Simulation summary

[DFT (r2SCAN)] amorphous phase of InGaZnO4 (270 K/ps quench), O atom (of a hydroxyl; neighbours Ga at 1.85 Å (which has 4 O), In at 2.21 Å (5 O); H at 0.967 Å; 0.97 Å from the defect) at interstitial H (charge +1; as a hydroxyl; nearest metals Ga at 2.5 Å, In at 2.7 Å, Zn at 3.0 Å, In at 3.2 Å and Ga at 3.6 Å) (remark: such values missed their lab check; a learned potential made the glass; the sign means little, as η is near 1): C_Q(¹⁷O) = 7.03 MHz, EFG asymmetry parameter η = 0.97
[r2SCAN+rVV10] a-SiO2 with 4.1 surface OH sites per nm², band of the O-H stretch of hydrogen-bonded OH bonded to Si (the 3rd highest in wavenumber of 3 such; one mode per cell) at the reacting site before the step O-H* + SiMe3Cl → O-SiMe3* + HCl, 1.5 nm² per periodic cell (remark: not checked against measurements; one small patch, and a learned potential made the glass): integrated IR absorption intensity per cell, polarised along the surface normal = 31 km/mol
[ωB97X-D3(BJ)] gaseous OsH, name: osmium monohydride: osmium–hydrogen distance = 1.587 angstrom
[PBEsol (partly with r2SCAN force constants) + T-matrix and Boltzmann transport] zinc-blende gallium(III) arsenide (F-43m), substitutional silicon impurity at the arsenic site (Si_As), 1E20 defects/cc, defect charge -1, free-carrier scattering off (remark: the same calculation in r2SCAN missed its lab check on dopants that give free carriers): κL (300 K, defect mass perturbation only) = 32.8 W m-1 K-1
[HSE06//r2SCAN+rVV10] 4H-SiC(0001), with one H on each top Si atom, after adsorbing 2.0 H per nm², removal of one surface atom as CH4(g), 0.98 nm² slab cell (remark: not checked against measurements; a rebuilt layer, which a real surface needn't reach; an upper bound; on the hexagonally stacked one of this polytype's two terraces): E_rem, lowest value among the sites found, any ligands sourced from the surface = 3.00 eV
[ωB97M-V//r2SCAN+rVV10] bare bixbyite In2O3(111), ligand transfer O* + SF4 → O-SF3* + F*, which hands F to a top In atom (originally bonded to 5 O), 1.78 nm² cell (remark: not checked against measurements; a lower path may exist; the ligand ends on another atom): intrinsic activation energy (relative to the adsorbed reactant) = 0.12 eV, TS energy relative to separated reactants = -0.74 eV, effective barrier, defined as the largest rise from any state to a later state = 0.12 eV
[B2GP-PLYP-D3(BJ)//ωB97X-D3(BJ)] gas-phase dissociation Hf(MeCp)(NMe2) → Hf(NMe2) + MeCp (remark: not checked against measurements; a ground state's spin is unsure): bond dissociation energy D_0 = 4.21 eV
[LC-ωPBE-D3(BJ)/SMD//B3LYP-D4 with no outer waters] the aqueous conversion of [AsO2(HO2)(OH)]⁻ (tetrahedral, singlet, ligand bound by 1 O, protonated at O) to [AsO(HO2)(OH)3]⁻ (trigonal bipyramidal, singlet, ligand bound by 1 O, protonated at O), balanced by liquid water; ligand, in any protonation state: peroxide (remark: not checked against measurements): change in standard Gibbs free energy at 25 °C = 29.1 kJ mol⁻¹
[LAK on r2SCAN geometries] In-Ga-O in the amorphous phase (In:Ga at. ratio 3:1), O atom (bonded to 4 In at 2.18 to 2.31 Å) (the lower in coupling of 2 such), sample 2, generated by quenching, no defect introduced (remark: such values missed their lab check; a learned potential made the glass): C_Q(¹⁷O) = -2.57 MHz
[DFT (LDA)] wurtzite AlN with Mg on 8.33% of the cation sites and Zr on 8.33% of the cation sites, (0001) film at -3% biaxial strain, one quasi-random Al40Mg4Zr4N48 cell, single domain (remark: the same calculation in r2SCAN+rVV10 missed its lab check): clamped-film piezoelectric coefficient d33,f along the film normal = 3.84 pm/V
[ωB97M-V//r2SCAN+rVV10] β-Si3N4(0001) with 6.0 × 10¹⁴ cm⁻² OH and 6.0 × 10¹⁴ cm⁻² NH, reaction O-H* + HfCp(OMe)3 → O-Hf(C5H5)(OMe)2* + MeOH (HfCp(OMe)3 = (cyclopentadienyl)trimethoxohafnium), in-plane cell area 1.50 nm² (remark: r2SCAN+rVV10 missed its lab check on barriers; the slab has a lower form): Ea from the adsorbed state = 0.32 eV, TS energy relative to separated reactants = -0.98 eV
[rev-vdW-DF2 with HSE06 band edges] BN (F-43m), Sn on B's site, with the pure elements as reservoirs (remark: not converged with the cell's size; not checked against measurements): defect formation energy at mid-gap = 10.95 eV, favored charge state for the Fermi level at the gap center = 1 e